Q: What does HSE06-D3(BJ)//r2SCAN+rVV10 give for the reaction O-H* + SiH3Cl → O-SiH3* + HCl on amorphous HfO2 surface with an OH density of 6.7 nm⁻² (in-plane cell area 1.19 nm²) (remark: not checked against measurements; one patch of a glass that a learned potential made; other bonds change too)?
A: The ΔE_rxn (separated reactants → adsorbed products) is -0.53 eV, the ΔE_r for non-interacting reactants going to non-interacting products is -0.16 eV and the product desorption energy is 0.37 eV.

Task: estimate the optB88-vdW//r2SCAN+rVV10 result for the reaction Ru(EtCp)2 → C14H17Ru* + H* (by C-H scission, with the H going to the surface's O; Ru(EtCp)2 = bis(ethylcyclopentadienyl)ruthenium) on W(110) with a (2×1) overlayer of 0.5 ML O in threefold hollow sites (in-plane cell area 1.13 nm²) (remark: not checked against measurements).
Answer: ΔE_rxn (separated reactants → adsorbed products) -0.78 eV

Task: estimate the r2SCAN+rVV10 result for the reaction Ru(dmpd)* + H2 → RuH(dmpd)* + H* (with that H on an atom that held the fragment) on amorphous WO3 with 4.1 OH per nm² (a model of tungsten's native oxide), carrying the product of O-H* + Ru(dmpd)2 → O-Ru(dmpd)* + Hdmpd (in-plane cell area 1.46 nm²) (remark: not checked against measurements; one patch of a glass that a learned potential made; the path was followed in a higher electronic state; the precursor's own reaction is doubtful).
Answer: ΔE_rxn (separated reactants → adsorbed products, surface annealed) 0.42 eV

Q: What does rev-vdW-DF2//r2SCAN+rVV10 give for the reaction O-H* + MoO2Cl2 → O-MoO2Cl* + HCl at a full inhibitor layer of acetylacetone (enol) (bound by Hacac + OH* → C5H7O2* + H2O; 2.8 per nm²) on OH-covered wurtzite CoO(0001) (5.7 bridging OH/nm²) as a model for the native oxide on Co (in-plane cell area 1.40 nm²) (remark: not checked against measurements; this method nearly closes the oxide's gap)?
A: The ΔE_r for non-interacting reactants going to non-interacting products is -0.77 eV.

Task: estimate the rev-vdW-DF2//r2SCAN+rVV10 result for the reaction Si-H* + RuCp2 → Si-Ru(C5H5)* + CpH (RuCp2 = bis(cyclopentadienyl)ruthenium) on H-passivated Si(110) with a single H bonded to every outermost Si atom (in-plane cell area 1.25 nm²) (remark: not checked against measurements; the gaseous product is hardly bound there).
Answer: ΔE_rxn (separated reactants → adsorbed products) 1.61 eV

Task: estimate the r2SCAN+rVV10 result for the reaction Ru(tmm)(CO)3 → Ru(tmm)(CO)2* + CO (Ru(tmm)(CO)3 = tricarbonyl(trimethylenemethane)ruthenium) at a full inhibitor layer of (dimethylamino)trimethylsilane (bound by SiMe3(NMe2) + H* → SiC3H9* + C2H7N; 3.3 per nm²), less one molecule per cell, on Si0.5Ge0.5(100) with OH on each dimer's Si and H on its Ge, on alternate sides of the row (in-plane cell area 1.22 nm²) (remark: not checked against measurements; one random arrangement of the alloy).
Answer: ΔE_r for non-interacting reactants going to non-interacting products 1.02 eV

Task: estimate the rev-vdW-DF2//r2SCAN+rVV10 result for the reaction [C6H6N]* + Ru(EtCp)2 → EtCp* + [C6H6N]Ru(EtCp) (Ru(EtCp)2 = bis(ethylcyclopentadienyl)ruthenium) at a full inhibitor layer of aniline (bound by aniline + OH* → C6H6N* + H2O; 2.7 per nm²) on amorphous MoO3 with an OH density of 4.1 nm⁻², as a model of native Mo oxide (in-plane cell area 1.46 nm²) (remark: not checked against measurements; one patch of a glass that a learned potential made).
Answer: ΔE_rxn (separated reactants → adsorbed products) 1.07 eV and ΔE_r for non-interacting reactants going to non-interacting products 2.53 eV

Task: estimate the rev-vdW-DF2//r2SCAN+rVV10 result for the reaction Mo(CO)6 → Mo(CO)5* + CO* on clean WC(0001) (W-terminated) (in-plane cell area 0.88 nm²) (remark: not checked against measurements).
Answer: ΔE_rxn (separated reactants → adsorbed products, surface annealed) -5.39 eV